DFT results

Task: estimate the r2SCAN+U result for orthorhombic YNiCoO₄ in Pnma, No. 62.
Answer: E_f -2.13 eV/atom

Task: estimate the DFT (r2SCAN) result for SrMg2O3 in Pmm2.
Answer: E_f -2.83 eV/atom

Task: estimate the r2SCAN+U+rVV10 result for LaFeSnO5 in Pna21.
Answer: E_f -2.50 eV/atom

Q: What does r2SCAN+rVV10 give for monoclinic SbI₂Cl in P2₁, No. 4?
A: The E_f is -0.56 eV/atom.

Q: What does DFT (r2SCAN) give for orthorhombic AgAlSnS₄ in Imma, No. 74?
A: The E_f is -0.72 eV/atom.

Q: What does DFT (r2SCAN) give for monoclinic NaAgCuAuS₂ in P2/c, No. 13?
A: The E_f is -0.48 eV/atom.

Task: estimate the DFT (r2SCAN) result for tetragonal SrSe₂ in I4/mcm, No. 140.
Answer: E_f -1.57 eV/atom

Q: What does r2SCAN+U give for orthorhombic Sr₂MoO₄ in Cmce, No. 64?
A: The E_f is -2.77 eV/atom.

Q: What does DFT (r2SCAN) give for monoclinic Ba₂Al₂Se₅ in C2/c, No. 15?
A: The E_f is -1.69 eV/atom.

Q: What does DFT (r2SCAN) give for cubic Cu₃MnCr₄O₁₂ in Im3̄, No. 204?
A: The E_f is -1.69 eV/atom.

Q: What does r2SCAN+U give for triclinic Au₅VO₄ in P1̄, No. 2?
A: The E_f is -0.75 eV/atom.

Q: What does r2SCAN+rVV10 give for orthorhombic Mg₂(SO₄)S in Imma, No. 74?
A: The E_f is -1.97 eV/atom.